First-principles data

formula; space group; system; functional; result
Ca2Pd9Bi; P4/mmm; Pd-site Zn (site 1 of 4), 1 in 18; WC; DOS within ~0.4 eV of E_F 0.589 states/eV per atom
Nb3CoSb; P21/m; -; mBEEF; DOS within ~0.4 eV of E_F 0.741 states/eV per atom
B2 PdIn; -; Pd-site Y, 1 in 16; r²SCAN; DOS within ~0.4 eV of E_F 0.396 states/eV per atom
Ba4Cu3AuAs4; Imm2; -; GAM; DOS within ~0.4 eV of E_F 0.171 states/eV per atom
Ba3NbCr2O9; P-3m1; neutral Cr-site vacancy, 30-atom cell; HSE; "DOS within ~0.4 eV of E_F 0.036 states/eV per atom; spin polarization near the Fermi level -6.62 %; net spin magnetisation per cell 2 μ_B; maximum local spin moment 2.446 μ_B"
γ2-Cr5Al8; -; Al-site Si (next to 9 Al and 3 Cr), 1 in 16; LDA; "DOS within ~0.4 eV of E_F 0.938 states/eV per atom; spin polarization near the Fermi level -5.37 %; net spin magnetisation per cell 8.052 μ_B; maximum local spin moment 1.331 μ_B"
Sc2CuSe4; I41/amd; -; r²SCAN; DOS within ~0.4 eV of E_F 0.497 states/eV per atom
Mg4AlSn; P4/mmm; -; HSEsol; DOS within ~0.4 eV of E_F 0.293 states/eV per atom